Computed values

formula & space group & case & functional & remark & axial hyperfine parameter b of ⁹¹Zr (defined by A∥ = a + 2b) [MHz] \\
\hline
monoclinic zirconium dioxide & No. 14 & sulfur on the oxygen site, charge +3, spin 1/2, on the O site with 3 Zr at a mean 2.09 Å, about C1 symmetry, nucleus: Zr with 7 O at 2.02 to 2.38 Å, 3.46 Å from the atom with the most spin & r2SCAN on HSE06 geometries & this charge is never the stable one; the isotropic part lacks core polarization; in a test radical the isotropic part was over 25% off the all-electron value & -1.81 \\
HfZrO₄ (HZO) & No. 7 & manganese on the hafnium site, polar orthorhombic phase, Hf and Zr in alternate (001) planes, charge -2, spin 5/2, about C1 symmetry, nucleus: Zr with 7 O at 2.06 to 2.26 Å, 3.43 Å from the atom with the most spin & hybrid DFT (HSE06) & hardly checked against measurements for such a metal; the isotropic part lacks core polarization & -0.17 \\